{"formula": "Sn-substituted Hf₀.₅Zr₀.₅O₂ in the antipolar orthorhombic Pbca structure (6.25% of cation sites) with uncompensated vacancies on 1.56% of the O sublattice", "case": "0 GPa, Hf₁₅Zr₁₅Sn₂O₆₃ quasirandom supercell, single configuration", "xc": "r²SCAN+rVV10", "remark": "not checked against measurements", "energy referenced to the polar Pca21 structure [meV per formula unit]": -10.2}
{"formula": "ZrO₂(1̄11) (monoclinic, hydroxylated, bridging OH at 4.5 nm⁻²)", "case": "Zr atom (in C9H17N2Zr; bonded to 2 N and 5 C, and to 2 O of the surface) of the adsorbed product of the step O-H* + ZrCp(NMe2)3 → O-Zr(C5H5)(NMe2)2* + HNMe2, 0.75 nm⁻² coverage", "xc": "r²SCAN ΔSCF on r²SCAN+rVV10 geometries", "remark": "not checked against measurements; the product may have lower forms; less sure for a transition metal in a compound", "core-level Zr 3d5/2 binding-energy shift (relative to Zr bonded to 3 N and 5 C in gaseous ZrCp(NMe2)3) [eV]": 0.22, "initial-state part of the Zr 3d5/2 shift (relative to Zr bonded to 3 N and 5 C in gaseous ZrCp(NMe2)3) [eV]": 1.14, "final-state (screening) part of the Zr 3d5/2 shift (relative to Zr bonded to 3 N and 5 C in gaseous ZrCp(NMe2)3) [eV]": -0.92}
{"formula": "tetragonal (P42/nmc) HfO2 with Zn on 9.38% of the cation sites and compensating vacancies on 4.69% of the O sites", "case": "stress-free, one quasi-random Hf29Zn3O61 cell", "xc": "DFT-LDA", "remark": "not checked against measurements; the tetragonal cell is distorted, and is tetragonal only on average", "shortest cell edge in the pseudocubic setting [Å]": 5.016, "intermediate pseudocubic lattice parameter [Å]": 5.030, "longest pseudocubic lattice parameter [Å]": 5.047}
{"formula": "CHCHCH + O → CHCHC + OH reaction with all species adsorbed on Rh(211)", "xc": "r²SCAN+rVV10//rev-vdW-DF2", "remark": "not checked against measurements; the slab's lower magnetic state isn't used", "ΔEr (each adsorbed species calculated separately) [eV]": -0.72}
{"formula": "an antiparallel bilayer of PtSe2 in AbC CbA stacking", "case": "under a vertical pressure of 1 GPa, sites lettered from the bottom, anions in capitals", "xc": "rev-vdW-DF2", "remark": "not checked against measurements; sensitive to the choice of valence shells", "energy (enthalpy) change on going from AbC AcB to this stacking [meV per unit cell]": 195.62, "interlayer separation measured between the facing planes of atoms [Å]": 3.566}
{"formula": "gas-phase dissociative electron attachment e⁻ + Ir(acac)(C4H6) → Ir(acac)⁻ + 1,3-C4H6", "case": "acac: acetylacetonato, ligand: butadiene", "xc": "ωB97M-V//ωB97X-D3(BJ)", "remark": "not checked against measurements; a ground state's spin is unsure", "0 K thermochemical limit for the reaction [eV]": 3.37}
{"formula": "Mg/Si co-substituted AlN in the layered hexagonal phase, kept flat, with cation-site fractions of 25% and 25%, respectively", "case": "0 GPa, Al₂₄Mg₁₂Si₁₂N₄₈ quasirandom supercell, single configuration", "xc": "DFT (PBEsol)", "remark": "not checked against measurements", "total energy relative to the wurtzite structure [meV per formula unit]": 227.5}
{"formula": "Be-Sn co-doped wurtzite GaN with 12.5% Be and 12.5% Sn on the cation sites", "case": "0 GPa, Ga₃₆Be₆Sn₆N₄₈ quasirandom supercell, single configuration", "xc": "DFT-LDA", "remark": "not checked against measurements", "c-axis longitudinal speed of sound under open-circuit conditions [km/s]": 7.82}
{"formula": "gas-phase dissociation SnMe2(NMe2) → SnMe(NMe2) + CH3", "xc": "r²SCAN-D4//ωB97X-D3(BJ)", "remark": "not checked against measurements", "dissociation energy at 0 K [eV]": 1.17}
{"formula": "TiN(100) (clean surface)", "case": "surface Ti atom (bonded to 5 N, and to F of the adsorbate; 0.1 Å above the adsorbate-free surface's top heavy atom) beside adsorbed atomic F, 0.86 nm⁻² coverage", "xc": "r²SCAN ΔSCF on r²SCAN+rVV10 geometries", "remark": "its lab check passed, but had no case like this; its calibration, in a metal, may not carry over", "Ti 2p3/2 core-level binding energy (CLBE, Fermi-level reference, aligned to one measured peak) [eV]": 455.62}
{"formula": "reaction AlCl₂(OH)(g) + e⁻ → AlCl(OH)⁻(g) + Cl(g)", "xc": "B2GP-PLYP-D3(BJ)//ωB97X-D3(BJ)", "remark": "not checked against measurements", "0 K thermochemical limit for the reaction [eV]": 3.10}
{"formula": "a-SiO₂ in the dried state (surface concentration of free OH: 1.4/nm²) with Si sites that are strained and exposed", "case": "reaction [C6H6N]* + Ru(tmm)(CO)3 → [C6H6N]Ru(tmm)(CO)2* + CO (Ru(tmm)(CO)3 = tricarbonyl(trimethylenemethane)ruthenium) at a full inhibitor layer of aniline (bound by aniline → C6H6N* + H*; 1.4 per nm²), 1.45 nm² surface unit cell", "xc": "ωB97M-V//r²SCAN+rVV10", "remark": "not checked against measurements; one patch of a glass that a learned potential made; the slab has a lower form", "energy of the adsorbed products relative to the separated reactants [eV]": 0.43, "ΔE, separated reactants → separated products [eV]": 0.65}
{"formula": "Si–Si bond scission by HF₂⁻ in water for the silicon model cluster Si(OH)₃–SiH₃", "case": "no further explicit waters, etchant at 1 mol/L, associative path", "xc": "ωB97M-V/SMD//B3LYP-D4", "remark": "this method missed its lab check; B3LYP-D4 and ωB97M-V disagree, so the saddle may be misplaced; with so few waters the separated reactants lie too high, so the etchant seems too reactive", "in vacuo electronic energy contribution to the free energy of activation at 25 °C [kJ/mol]": 8.0, "continuum solvation contribution to ΔG‡ at 25 °C [kJ/mol]": 36.2, "contribution of the zero-point energy change to the free energy of activation at 25 °C [kJ/mol]": -1.7, "thermal enthalpy term in the activation free energy at 25 °C [kJ/mol]": 1.5, "-TΔS term in the Gibbs free energy barrier at 25 °C [kJ/mol]": -3.1}
{"formula": "InGaZnO₄ in a low-density amorphous state at 5.24 g/cm³", "case": "O atom (neighbours Ga at 1.84 Å (which has 3 O), Ga at 1.88 Å (4 O), Zn at 2.06 Å (4 O); 2.85 Å from the defect) at an O vacancy (charge +1; the missing O was bonded to 1 Ga and 2 Zn; nearest metals Ga at 1.8 Å, Zn at 2.0 Å, Zn at 2.2 Å, Zn at 3.0 Å and Ga at 3.6 Å)", "xc": "HSE06 on r²SCAN geometries", "remark": "not checked against measurements; a learned potential made the glass; this form is never the stable one in HSE06", "oxygen-17 isotropic hyperfine coupling (HFC) [MHz]": -59.1, "¹⁷O HFC tensor principal value of least magnitude [MHz]": -52.4, "principal ¹⁷O HFCC (middle in magnitude) [MHz]": -52.9, "largest-magnitude principal component of the oxygen-17 hyperfine interaction [MHz]": -71.9}
{"formula": "wurtzite BeO", "sg": "P63mc", "case": "interstitial Ru", "xc": "DD-RSH-CAM", "remark": "a lower state may be missing; less sure for a partly filled d or f shell; an unsure finite-size correction; the carriers may be the host's own; a charge may not be stable; the host's gap may be too wide; this method missed its lab check", "transition level (5+/4+) above Ev [eV]": 0.79, "transition level (5+/4+) below Ec [eV]": 10.88}
{"formula": "gas-phase reaction SiH₂(NSi₂H₆)⁻ → SiH₂ + NSi₂H₆⁻", "xc": "ωB97M-V//ωB97X-D3(BJ)", "remark": "not checked against measurements", "ΔE_diss(0 K) [eV]": 2.43}
{"formula": "two-atom system of uncharged Si and Tl in free space", "case": "zero of energy at infinitely separated atoms, lowest electronic state obtained", "xc": "scalar-relativistic CCSD(T)", "remark": "not checked against measurements; lacks spin-orbit coupling, which matters here", "E_int at R = 1.6 Å [eV]": 10.23, "E_int at R = 1.8 Å [eV]": 3.594, "E_int at R = 2 Å [eV]": 0.618, "E_int at R = 2.2 Å [eV]": -1.088, "E_int at R = 2.4 Å [eV]": -1.820}
{"formula": "gas-phase reaction BCl2(StBu) → BCl2 + StBu", "xc": "PBE0-D3(BJ)", "remark": "not checked against measurements", "bond dissociation enthalpy at 298 K [kJ/mol]": 420.2, "reaction entropy change at 298 K, 1 bar [J/(mol K)]": 186}
{"formula": "layered hexagonal polymorph of GaN (kept unbuckled) containing 8.33% magnesium in its cation sublattice and 8.33% oxygen in its anion sublattice", "case": "0 GPa, Ga₄₄Mg₄N₄₄O₄ quasirandom supercell, single configuration", "xc": "r²SCAN+rVV10", "remark": "not checked against measurements", "total energy relative to the wurtzite structure [meV per formula unit]": 412.5}
{"formula": "H replacing O in the TiN(001) / a-HfO₂ / TiN(001) stack with 5.2 O atoms per nm² in excess", "case": "9.5 angstrom from the electrode's outer atomic plane at interface no. 1, inside non-crystalline HfO₂, bonding partners 4 Hf, 8.6×10¹³ per square centimetre", "xc": "HSE06 hybrid DFT", "remark": "one site in one model; includes a wider rearrangement of the stack; not checked against measurements", "defect formation energy for electrons exchanged with the electrode Fermi level, with respect to H₂ and O₂ molecules [eV]": 4.11}
{"formula": "Pt (platinum)", "sg": "Fm3̄m, No. 225", "case": "under (110)[001] shear, all other stress components relaxed", "xc": "r2SCAN meta-GGA", "remark": "a lower, probably false magnetic state was set aside; past the first instability in r2SCAN", "energy increase ΔE relative to the unsheared crystal at 17.5% shear strain [meV/atom]": 55.4}
{"formula": "BHCl₂* on Mo(110)", "xc": "detailed balance with unit sticking on RPBE//rev-vdW-DF2", "remark": "the same calculation in rev-vdW-DF2 missed its lab check on binding energies", "log10 k_des(200 °C) in s⁻¹": 2.5, "log10 k_des(300 °C) in s⁻¹": 5.0, "log10 k_des(400 °C) in s⁻¹": 6.7}
{"formula": "InSb (indium antimonide)", "case": "substitutional Ti on the In site (Ti_In)", "xc": "DD-RSH-CAM", "remark": "a charge may not be stable; this method missed its lab check", "highest stable charge state [e]": 0.00, "lower end of the stable charge-state range [e]": -1}
{"formula": "amorphous 1:3:2 indium-gallium-zinc oxide", "case": "O atom (bonded to 2 In and 1 Ga at 1.80 to 2.08 Å), defect-free, melt-quenched sample 5", "xc": "LAK on r²SCAN geometries", "remark": "such values missed their lab check; a learned potential made the glass", "¹⁷O NMR quadrupolar coupling parameter C_Q [MHz]": 4.86}